Calculated properties

HfZrO4 (Pc), La on Hf's site next to a vacancy of O, polar orthorhombic phase, Hf and Zr in alternate (001) planes, charge -1, on the O site with 2 Hf at 2.04 to 2.13 Å and 1 Zr at 2.17 Å, atom: Zr with 6 O at 2.06 to 2.30 Å, 2.2 Å from the defect | HSE06 ΔSCF on r2SCAN geometries (remark: such values missed their lab check, which had only other elements) | Zr 3d core-level shift relative to the perfect crystal: -1.68 eV
amorphous ZrO2 on amorphous Al2O3, Zr atom (bonded to 5 O at 1.98 to 2.14 Å; 2.2 Å from the defect's centre; 1.0 Å into the amorphous ZrO2 from the interface) at an O vacancy (charge +2; 0.1 Å into the amorphous Al2O3 from the interface) in a stack | PBEsol ΔSCF on HSE06 geometries (remark: atoms' shifts narrowly missed their lab check; one small model of the interface; includes a wider rearrangement of the stack; atoms move off their sites; the defect has rebonded away from its first site) | ΔBE(Zr 3d) vs. the interior mean of defect-free amorphous ZrO2: 0.51 eV | initial-state part of ΔE_B(Zr 3d) w.r.t. the mean E_B of interior sites in amorphous ZrO2 with the defect absent: 0.35 eV | final-state term in ΔE_B(Zr 3d), taking the interior mean of the defect-free amorphous ZrO2 as zero: 0.16 eV
amorphous Hf0.5Zr0.5O2 film on amorphous SiO2, Zr atom (bonded to 6 O at 2.05 to 2.38 Å; 2.1 Å from the defect's centre; 4.9 Å into the amorphous Hf0.5Zr0.5O2 from the other interface) at an O vacancy (charge -2; 5.6 Å into the amorphous Hf0.5Zr0.5O2 from the interface) in a stack | r2SCAN ΔSCF on HSE06 geometries (remark: atoms' shifts narrowly missed their lab check; one small model of the interface; includes a wider rearrangement of the stack) | XPS binding-energy shift of Zr 3d from the same atom's defect-free value: -1.94 eV
o-phase Hf0.5Zr0.5O2 MIM stack with TiN(111) as both electrodes, Zr atom (bonded to 3 N at 2.21 to 2.26 Å and 1 O at 2.35 Å; 0.2 Å from the defect's centre; in the electrode's outer plane that the polarization points towards) at a Ti vacancy (in the electrode's outer plane that the polarization points towards) in a stack | PBEsol ΔSCF on r2SCAN geometries (remark: atoms' shifts narrowly missed their lab check; one small model of the interface; atoms move off their sites; the stack's own moments are left out; without the defect, a final state screened by an electron from the metal, up to 1 eV under the poorly screened one) | XPS binding-energy shift of Zr 3d from the same atom's defect-free value: -1.46 eV | Zr 3d initial-state shift referenced to the same atom without the defect: -1.80 eV | screening part of the defect-induced Zr 3d core-level shift (same atom, with vs. without the defect): 0.34 eV
monoclinic ZrO2 (P2_1/c), Li-on-Zr substitution, charge -1, atom: Zr with 6 O at 2.05 to 2.23 Å, 3.7 Å from the defect | PBEsol ΔSCF on r2SCAN geometries (remark: such values missed their lab check, which had only other elements) | Zr 3d core-level shift relative to the perfect crystal: -0.12 eV